Crystal, Space group, Case, Method, Remark, Result
zero-bias MIM junction of FE Hf0.5Zr0.5O2(111) (Pca2_1) with Ru(0001) on both sides, -, "6 cation planes thick, ordered alloy, hcp Ru strained to fit the film, abrupt single-domain model, polarization counted from cubic fluorite, with 1/4 O removed for each outermost cation at its top interface, polarized away from the top interface", PBEsol with a finer k-mesh on r2SCAN+rVV10 geometries, not checked against measurements; includes any change in the interface's reconstruction, "formation energy of the O-deficient interface from the stoichiometric one, referenced to O2 at 0 K without correction 3.50 eV per O removed"
WC, P-6m2, "free-standing 0.83 nm diameter [10-10] nanowire, 26 atoms per repeat, as W13C13, 300 K, current along the wire", RPBE on rescaled r2SCAN geometries, not checked against measurements; the k-mesh may miscount a channel, "ballistic conductance Gb 2.06 G₀; ballistic electrical conductance divided by cross-section area 0.292 ×10¹⁵ S/m²; ballistic conductance per area normalized to the bulk value 1.06; relative conductivity σ/σ_bulk (constant-τ approximation, same τ for both) 0.367; G↑/(G↑ + G↓) in the ballistic limit (↑ = majority spin) 37 %"